First-principles data

When Be2SnGeP2As2 in C2 is calculated with GGA-PBEsol, the theoretical Eg (direct) is 0.803 eV. When KH2N in P21/m is calculated with HSE06, the theoretical Eg (direct) is 3.610 eV. We ran HSE06 on Al3NPAs in Imm2 (-3% biaxial strain in the (001) plane, other dimensions held) and found that its theoretical Eg (direct) is 0.992 eV. We ran HSE06 on CO2 (carbon dioxide) in I-4m2 and found that its theoretical Eg (direct) is 10.44 eV. When AgPSnS4 in Imma is calculated with HISS+SOC, the theoretical Eg (direct) is 1.643 eV. When Mg2SiGeO6 in C2/m is calculated with GGA-PBEsol, the theoretical Eg (direct) is 3.632 eV. When InN in F-43m (-1.6% biaxial strain in the (001) plane) is calculated with HSE06, the theoretical Eg (direct) is 0.537 eV. When unstrained InN (zincblende, F-43m) is measured, the band gap is 0.61 eV (direct). When Al3P2Sb in I-4m2 (-2% biaxial strain in the (001) plane) is calculated with HSEsol, the theoretical Eg (direct) is 1.769 eV. We ran HSE06 on SrBa3S4 (strontium barium sulfide) in P4/mmm and found that its theoretical Eg (direct) is 3.167 eV. When LiHfNO in P-6m2 is calculated with GGA-PBEsol, the theoretical Eg (direct) is 1.927 eV. We ran HSE06 on Sc5Al3N8 (scandium aluminum nitride) in Pmmm and found that its theoretical Eg (direct) is 1.512 eV. We ran TASK on SnSiO4 in P2/c and found that its theoretical Eg (direct) is 4.529 eV. We ran PBE0+SOC on Zn7S2Te5 in R3m and found that its theoretical Eg (direct) is 1.632 eV. When LiSrAs in P4/nmm (on the lattice of LiSrP) is calculated with HSE06, the theoretical Eg (direct) is 1.312 eV. When K2RbScI6 (potassium rubidium scandium iodide) in R3 is calculated with HSE06, the theoretical Eg (direct) is 3.900 eV. We ran GGA-PBEsol on Ba3Sc4O9 (barium scandium oxide) in R-3 and found that its theoretical Eg (direct) is 3.663 eV.